silver(111) bonded to tungsten monoboride (112) / r²SCAN+rVV10 / interfacial cleavage energy: 2.41 J/m^2 / work of adhesion (lesser of the work of separation and twice the metal surface energy): 2.41 J/m^2 / angle of contact: 18 deg / equilibrium interface separation deq: 2.05 angstrom
orthorhombic AlInN2(010) [wurtzite (10-10)]/orthorhombic lanthanum borate (101) heterojunction / r²SCAN+rVV10 with HSE06 band edges / valence band step from the substrate to the film: 1.71 eV / conduction band step from the substrate to the film: -2.51 eV
tetragonal BST50(110) [perovskite (100)] with a cubic iron(100) overlayer / r²SCAN+rVV10 with HSE06 band edges (remark: this method failed a lab check: a barrier's change between two metals on one substrate) / ΦBn: 0.73 eV / ΦBp: 2.57 eV
tin selenide (100) (Pnma)/trigonal CaIr2P2(10-10) stack / r²SCAN+rVV10 / work of separation (WoS): 1.14 J/m^2 / d_min (film–substrate): 2.58 angstrom / interfacial dipole shift: 0.42 eV
a-HfSiO4 with a crystalline Pt3Hf overlayer, with 7 O/nm² at the interface / r²SCAN (remark: a learned potential made the glass; this method failed its lab check) / eWF: 5.793 eV
a-Al2O3 with a largely disordered BeHf overlayer / r²SCAN with HSE06 band edges (remark: a learned potential made the glass; doubtful) / ΦBp: 4.851 eV
TiSi(101)/Si(001) interface with Sn substituted for Si, 1.69×10¹⁴ per cm² / HSE (remark: an idealized interface; the same calculation in r2SCAN failed its lab check) / electron SBH: 0.55 eV / p-type Schottky barrier height: 0.61 eV
trigonal magnesium hydroxide (0001)/cubic FeCo(110) stack / r²SCAN+rVV10 (remark: an idealized interface; this method failed its lab check) / inverse interfacial capacitance density at fixed ionic positions: 0.2 m²/F / excess equivalent oxide thickness Δteq at fixed ionic positions: 0.1 angstrom
trigonal Sb2Te(0001)/orthorhombic Cu3Al(001) stack / r²SCAN+rVV10 / work of separation (WoS): 1.07 J/m^2 / d_min (film–substrate): 2.59 angstrom / work function of the film minus that of the substrate: -0.50 eV
tetragonal Ga2AsP(100) [zincblende (110)]/cubic silicon(110) heterojunction / r²SCAN+rVV10 with dielectric-dependent hybrid r²SCAN band edges (remark: not checked against measurements) / valence band step from the substrate to the film: -0.14 eV / conduction band step from the substrate to the film: 0.59 eV
tetragonal BaCu2O2(001)/monoclinic calcium dialuminate (100) heterojunction / r²SCAN+rVV10 with HSE06 band edges / valence band step from the substrate to the film: 2.10 eV / conduction band step from the substrate to the film: -1.19 eV
a-Hf0.7Al0.3O1.85 on a monolayer molybdenum disulfide substrate / r²SCAN (remark: a learned potential made the glass; this method failed its lab check) / volumetric mass density of the gate dielectric: 7.587 g/cm^3 / optical dielectric constant of the insulator: 3.760
cubic cadmium selenide (110)/cubic titanium cobalt antimonide (110) heterojunction / r²SCAN+rVV10 with HSE06 band edges / valence band step from the substrate to the film: -1.17 eV / conduction band step from the substrate to the film: -1.18 eV
hexagonal AuSn(10-11)/cubic cobalt monosilicide (100) stack / r²SCAN+rVV10 / work of separation (WoS): 2.09 J/m^2 / d_min (film–substrate): 2.29 angstrom / work function of the film minus that of the substrate: 0.04 eV
hexagonal lanthanum(0001)/rhombohedral lithium niobate (11-20) stack / r²SCAN+rVV10 / d_min (film–substrate): 2.29 angstrom / interfacial dipole shift: -1.21 eV
zirconium nitride bromide/bismuth triiodide heterobilayer / r²SCAN+rVV10 / interlayer binding energy: 10.49 meV Å⁻² / interface spacing: 3.662 angstrom / dipole-induced potential step at the interface: -0.02 eV